First-principles data

InGaZnO4 (amorphous, low density, 5.53 g/cm³), In atom (bonded to 5 O at 2.06 to 2.29 Å), defect-free, melt-quenched sample 6 | r²SCAN with semicore states (remark: such values missed their lab check, which had only other elements; a learned potential made the glass) | nuclear quadrupole interaction constant C_Q(¹¹⁵In) 242 MHz
pseudomorphic silver on a single layer of WSe2 | PBEsol (remark: the same calculation in r2SCAN+rVV10 missed its lab check on wetting) | incremental formation energy per atom of layer 1 vs. unstrained bulk metal (negative values indicate wetting) 1.17 eV | energy per atom to add ML 2, referenced to strain-free bulk metal 0.21 eV | energy per atom to add ML 3, referenced to strain-free bulk metal 0.06 eV | difference in surface energy between the 1 ML-covered and clean substrate, film atoms referenced to the bulk metal 2.02 J m-2 | cohesive energy per atom of the first monolayer on the substrate, including film–substrate bonding, vs. free atoms (positive = bound) 1.92 eV
amorphous Ga-Zn oxide (Ga:Zn = 5:1), O atom (bonded to 3 Ga and 1 Zn; 2.92 Å from the defect) at an O vacancy holding one H (charge +1; as H on metal; the missing O was bonded to 3 Ga; nearest metals Ga at 1.8 Å, Ga at 2.2 Å, Ga at 2.4 Å, Ga at 3.3 Å and Ga at 3.5 Å) | r2SCAN (remark: not checked against measurements; a learned potential made the glass; without the cell's charged background, about 0.2 eV higher per unit of positive charge; with the core hole its sign may differ) | initial-state oxygen 1s core-electron binding energy minus its mean value in the film without defects 0.80 eV | initial-state O 1s core-level shift (CLS) from the same atom's binding energy in the pristine structure 0.03 eV
SiC on the Si-terminated PtSi(011) surface (axes b < a < c) | r²SCAN+rVV10//rev-vdW-DF2 (remark: the same calculation in rev-vdW-DF2 missed its lab check) | reaction energy to form it from the gases CH4, SiH4 and H2 2.93 eV
two-atom system of uncharged Cr and Lu in free space, lowest electronic state found, interaction energy divided by the bare nuclear Coulomb repulsion | scalar-relativistic r²SCAN (remark: not checked against measurements) | screening function at an interatomic distance of 0.7 Å 0.0180 | screening function at an interatomic distance of 0.8 Å 0.0116 | screening function at an interatomic distance of 0.9 Å 0.00746 | screening function at an interatomic distance of 1 Å 0.00490 | screening function at an interatomic distance of 1.1 Å 0.00326 | screening function at an interatomic distance of 1.2 Å 0.00218
non-crystalline In–Ga–Zn oxide with [In]:[Ga]:[Zn] = 4:2:3, In atom (neighbours O at 2.08, 2.12, 2.24, 2.26, 2.27 and 2.35 Å; nearest metal In at 2.89 Å; 5.55 Å from the defect) at an O vacancy holding one H (charge 0; as H on metal; the missing O was bonded to 2 In and 1 Zn; nearest metals In at 1.8 Å, Zn at 2.0 Å, In at 2.2 Å, In at 3.5 Å and Ga at 3.5 Å) | r2SCAN (remark: a learned potential made the glass; it may ionize in a larger cell; this form is never the stable one in HSE06) | site-projected s spin magnetisation (PAW sphere) 0.002 electrons | np↑ − np↓ within the atomic PAW sphere 0.002 electrons | atomic d spin population ρd within the PAW radius 0.001 electrons
W [Im-3m], Mo on W's site | r2SCAN | net Bader charge of molybdenum 0.17 e | Mo site moment, m(Mo) 0.0 Bohr magnetons | relaxation volume -0.2 Å^3 | shortest Mo-W interatomic distance 2.74 angstrom
wurtzite AlN with Gd on 33.3% of the cation sites, (0001) film at +3% biaxial strain, one quasi-random Al32Gd16N48 cell | r2SCAN (remark: not checked against measurements) | stiffened longitudinal acoustic velocity along c 6.81 km/s
3C-silicon carbide, silver replacing silicon | DD-RSH-CAM | 300 K emission peak width (FWHM) for capture of a VBM hole by the -1 charge state 0.37 eV
surface reaction CH3NCH2_ads → CH3NCH_ads + H_ads on CoAl(110), Al/Co termination | optB88-vdW//rev-vdW-DF2 (remark: the same calculation in rev-vdW-DF2 missed its lab check) | Ea from the adsorbed reactant 0.06 eV | transition-state energy referenced to the vapor-phase reactant -1.82 eV
Al-site P at the Σ11 (113) symmetric grain boundary ([1-10] tilt axis) of L12-type Al3Sc, 1 solute atom per 1.11 nm² | PBEsol (remark: not checked against measurements) | Rice-Wang strengthening energy per solute atom (positive = strengthening, negative = embrittling), solute in its most stable site on either fracture surface -0.86 eV
clean Cu(111), reaction [C4H9S]* + Ru(tmm)(CO)3 → [C4H9S]Ru(tmm)(CO)2* + CO (Ru(tmm)(CO)3 = tricarbonyl(trimethylenemethane)ruthenium) at a full inhibitor layer of diethyl sulfide (bound by Et2S → C4H9S* + ½ H2; 2.7 per nm²), 1.48 nm² supercell, gas pressure 10 Pa | transition-state theory on rev-vdW-DF2//r²SCAN+rVV10 (remark: not checked against measurements; an unconfirmed saddle; the separated products may be too high; with estimated vibrations) | log₁₀ of the net reaction rate per surface site (s⁻¹) at 150 °C, side reactions ignored -16.5 | log₁₀ of the net reaction rate per surface site (s⁻¹) at 250 °C, side reactions ignored -13.5 | log₁₀ of the net reaction rate per surface site (s⁻¹) at 350 °C, side reactions ignored -11.4